DFT results

Task: estimate the PBEsol result for GaPt2Zr2 (C2/c, No. 15).
Answer: enthalpy of formation -0.96 eV per atom